Computed values

formula & symmetry & system & expt. & theory & remark & result \\
\hline
La₂Mn₃ZnGe₄ & P4̄m2 & - & - & DFT (r2SCAN) & - & density of states within about 0.2 eV of the Fermi level 0.454 states/eV per atom; spin polarisation near the Fermi level -35.68 %; largest spin moment on one atom 3.638 μB \\
Mg3RuPd2Sn3 & P-62m & - & - & PET-OMAD-S (machine-learned potential) & - & volume 18.1 Å³/atom \\
Rb2TlScCl6 & P4/mmm & - & - & DFT-LDA & - & density of states within about 0.2 eV of the Fermi level 0.155 states/eV per atom \\
ordered MoS₀.₅Se₁.₅ & Pmn2₁ & - & - & rev-vdW-DF2 & - & energy of formation -0.78 eV/atom \\
ordered Hf₀.₂₅Ti₀.₇₅O₂ & Immm & - & - & mBEEF & doubtful: it includes the strain energy of another functional's geometry & energy of formation -3.43 eV/atom \\
Na₃VTe₄ & R3m & at 3 GPa & - & sX-LDA & - & volume 26.0 Å³/atom \\
Fe5Pt4Mn & P4/mmm & - & - & hybrid DFT (HSE06) & - & energy of formation -0.40 eV/atom \\
Hf₆InBi & Pm3̄ & - & - & DFT (PBEsol) & - & density of states within about 0.2 eV of the Fermi level 1.168 states/eV per atom \\
Kr & Fm3̄m & - & Kr (solid, Fm-3m): band gap 11.61 eV & PBEsol+D3(BJ)+SOC & - & theoretical smallest direct gap 6.954 eV \\
CrRuP & Pnma & +0.8% biaxial strain in the (001) plane & - & hybrid DFT (HSE06) & - & theoretical band gap 0.27 eV \\
orthorhombic WSnO₄ & - & - & WSnO4 (phase not stated): formation enthalpy -1163 kJ/mol (298 K) & rMS-RPBEl & doubtful: it includes the strain energy of another functional's geometry & energy of formation -1.63 eV/atom \\
HfTiNbPb & P4mm & - & - & N12 & - & elastic Debye temperature 258.4 K \\